First-principles data

r2SCAN gives Ce1 Ga6 (space group No. 125) a maximum sphere-projected spin moment of 1.00 μB.
r2SCAN gives Ge13 Ir4 Yb3 (space group No. 223) a per-atom electron population of the occupied Yb(5d) states of 2.1, a mean energy of the filled ytterbium 5d states measured from the Fermi level of -4.88 eV, a per-atom electron population of the occupied Yb(4f) states of 13.7, a mean energy of the filled ytterbium 4f states measured from the Fermi level of -0.44 eV, a per-atom electron population of the occupied Ir(5d) states of 8.0 and a mean energy of the filled iridium 5d states measured from the Fermi level of -3.62 eV.
r2SCAN gives Ag1 Al1 La6 (space group No. 139) a DOS at the Fermi level of 0.90 per eV per atom.
r2SCAN+rVV10 shifted to the HSE06 gap gives As1 S3 Tl3 (space group No. 160) an ordinary refractive index at 589 nm of 3.43 and a n (E ∥ c, λ = 589 nm) of 3.34.
r2SCAN predicts that La2InGaO6 (space group P21/c) has a mean Bader charge on lanthanum atoms of 2.15 e, a mean Bader charge on indium atoms of 1.93 e, a mean Bader charge on gallium atoms of 1.99 e and a mean Bader charge on oxygen atoms of -1.37 e.
r2SCAN + SOC predicts that K1 Li1 Mg1 O2 (space group No. 12) has a valence-band spin splitting of 0.00 meV, a valence-band spin-splitting constant of 0.00 eV Å, a magnitude of the conduction-band spin splitting of 0.00 meV and a conduction-band spin-splitting constant α of 0.00 eV Å.
r2SCAN predicts that Ir3 Si2 Zr1 (space group No. 12) has a volume per atom of 15 A^3/atom.
r2SCAN gives CuGa6 (space group Cmcm) an interband contribution to ε_2 at 0.5 eV of 182, an interband contribution to ε_2 at 0.75 eV of 121, an interband contribution to ε_2 at 1 eV of 95, an interband contribution to ε_2 at 1.25 eV of 65, an interband contribution to ε_2 at 1.5 eV of 46 and an interband contribution to ε_2 at 2 eV of 30.
r2SCAN gives FeNi2ZnC (space group P4/mmm) a wavelength at the reflectance minimum of 500 nm and a reflectance at the dip minimum of 39 %.
r2SCAN+U+rVV10 gives Bi1 Cl6 Cs1 Fe1 (space group No. 5) a per-atom electron population of the occupied Cs(5p) states of 6.0, a barycentre of the filled part of the Cs 5p band referenced to the valence band edge E_v of -7.10 eV, a per-atom electron population of the occupied Bi(6s) states of 2.0, a barycentre of the filled part of the Bi 6s band referenced to the valence band edge E_v of -9.49 eV, a per-atom electron population of the occupied Bi(6p) states of 1.8 and a per-atom electron population of the occupied Fe(3d) states of 6.2.
r2SCAN gives F6 Pd1 Si1 (space group No. 148) an average volume of palladium atoms by Bader partitioning of 14.7 Å³, an average volume of silicon atoms by Bader partitioning of 2.3 Å³ and an average volume of fluorine atoms by Bader partitioning of 12.7 Å³.
r2SCAN+rVV10 gives Br5 Ca1 K2 Na1 (space group No. 36) an E_hull of 33 meV/atom, an atomization energy per atom of 3.43 eV atom⁻¹ and a ρ of 3.12 g/cc.
r2SCAN gives Cu2 Ga2 Pd1 (space group No. 12) a reflectance (λ = 450 nm) of 53 %, a reflectance (λ = 550 nm) of 62 %, a reflectance (λ = 633 nm) of 66 % and a reflectance (λ = 650 nm) of 66 %.
r2SCAN gives the 193Ir nuclear gamma resonance (NGR) spectrum of Ga1 Ir1 Sr3 (space group No. 59) an isomer shift at Ir nuclei with respect to a metallic Ir absorber of 1.59 mm/s.
r2SCAN gives Pd2 Pt1 Sr8 (space group No. 12) a plasma frequency ω_p of 2.09 eV, an RMS Fermi velocity of 3.75 ×10⁵ m/s, a product of resistivity and mean free path of 44.5 ×10⁻¹⁶ Ω m², a minimum plasma frequency of 1.94 eV, a plasma frequency along the direction where it is highest of 2.28 eV and a resistivity scaling figure of merit ρλ for the best axis of 38.0 ×10⁻¹⁶ Ω m².
r2SCAN+rVV10 gives Cs2 Pb1 S4 Sn2 (space group No. 12) an electron effective mass m* of 0.57 m_0.
r2SCAN gives F8 Ge1 Na2 Rb1 (space group No. 10) a V_zz(Rb) of 6.09 ×10²¹ V/m², a Rb quadrupolar asymmetry parameter η_Q of 0.52, a magnitude of e²qQ/h at the Rb site of 19.6 MHz, a maximum rubidium nuclear quadrupole resonance (NQR) frequency of 10.3 MHz, a V_zz(Na) of 0.85 ×10²¹ V/m² and a Na quadrupolar asymmetry parameter η_Q of 0.61.
r2SCAN+rVV10 predicts that K4La3CeTe8 (space group R-3m) has a formation energy from the elements of -1.7 eV atom⁻¹.
r2SCAN predicts that Au1 Ba8 Pd5 (space group No. 82) has a plasma frequency ω_p of 1.96 eV, an RMS Fermi velocity of 2.55 ×10⁵ m/s, a product of resistivity and mean free path of 39.1 ×10⁻¹⁶ Ω m², a minimum plasma frequency of 1.95 eV, a plasma frequency along the direction where it is highest of 1.96 eV and a resistivity scaling figure of merit ρλ for the best axis of 39.0 ×10⁻¹⁶ Ω m².
r2SCAN+rVV10 predicts that Ag1 Bi2 Cs1 O4 (space group No. 12) has an average volume of cesium atoms by Bader partitioning of 32.7 Å³, an average volume of silver atoms by Bader partitioning of 28.3 Å³, an average volume of bismuth atoms by Bader partitioning of 24.1 Å³ and an average volume of oxygen atoms by Bader partitioning of 15.1 Å³.
r2SCAN+U+rVV10 predicts that Ca1 Cl6 K1 Mo1 (space group No. 163) has a density-of-states mass of conduction electrons of 16 m_0, an effective conduction band density of states (300 K) of 1.6e+21 per cm³, an energy offset of the next same-spin conduction band of 0.00 eV, an absolute energy difference between the majority- and minority-spin conduction band edges of 0.39 eV, a hole effective mass of 5.8 m_0 and a valence-band density-of-states effective mass of 9.1 m_0.
r2SCAN+rVV10 shifted to the HSE06 gap gives RbLiOsBr6 (space group P312) a calculated optical absorption onset relative to E_g of 0.04 eV, an energy at which direct absorption first reaches 10 per micrometre of 1.47 eV, an absorption coefficient at 589 nm from direct transitions of 0.12 per μm and a limiting efficiency of a 0.5-micrometre-thick solar cell based on the direct absorption spectrum of 18.8 %.
r2SCAN+U+rVV10 gives K3NiCl6 (space group P4/mnc) a shortest Ni–Cl bond length of 2.23 Å and a shortest K–Cl bond length of 2.98 Å.
r2SCAN predicts that Ca2 Cu1 Ge4 Rh3 (space group No. 115) has a N_3d(E_F) of Ca in states/(eV·Ca atom) of 0.43, a N_4d(E_F) of Rh in states/(eV·Rh atom) of 0.70, a N_3d(E_F) of Cu in states/(eV·Cu atom) of 0.15, a N_4s(E_F) of Ge in states/(eV·Ge atom) of 0.053 and a N_4p(E_F) of Ge in states/(eV·Ge atom) of 0.50.
r2SCAN predicts that ScTiZn2 (space group P4/mmm) has an optical absorption per unit volume of a small spherical particle in water between 400 and 700 nm of 16 μm²/μm³ and an optical absorption per unit volume of a small spherical particle in water between 700 and 1350 nm of 5.4 μm²/μm³.
HSE06 gives Co1 F6 Pb1 Rb2 (space group No. 12) a calculated minimum direct band gap of 5.10 eV and a calculated band gap in the presence of spin-orbit coupling of 4.92 eV.
r2SCAN+rVV10 gives Br4 Cl3 Se1 Ta3 (space group No. 156) an average volume of tantalum atoms by Bader partitioning of 13.8 Å³, an average volume of selenium atoms by Bader partitioning of 27.5 Å³, an average volume of bromine atoms by Bader partitioning of 30.5 Å³ and an average volume of chlorine atoms by Bader partitioning of 26.1 Å³.
r2SCAN gives B4 Y1 Zr1 (space group No. 71) a mean Bader charge on yttrium atoms of 1.61 e, a mean Bader charge on zirconium atoms of 1.63 e and a mean Bader charge on boron atoms of -0.81 e.
r2SCAN+U gives Ca1 O13 P3 Ti3 (space group No. 11) a hole effective mass along the b axis of 5.8 m_0 and an effective mass of holes at 10° to the bc-plane normal of 27 m_0.
r2SCAN gives Rh4Zn2GaSi (space group P4/mmm) a modulus of elasticity in shear of 96.0 GPa, a Young's modulus E of 252 GPa, a Poisson's coefficient ν of 0.31, a ρ of 10.2 g/cc, a bulk modulus of elasticity of 221 GPa and a universal anisotropic index of 0.00.
r2SCAN predicts that In3 Pt2 Y3 Zn1 (space group No. 189) has a volume per atom of 22 A^3/atom.
r2SCAN gives Au9 Ca2 Pd3 (space group No. 21) a shortest Pd–Au bond length of 2.71 Å, a minimum Pd–Pd interatomic distance of 2.71 Å, a minimum Au–Au interatomic distance of 2.78 Å and a shortest Ca–Au bond length of 2.94 Å.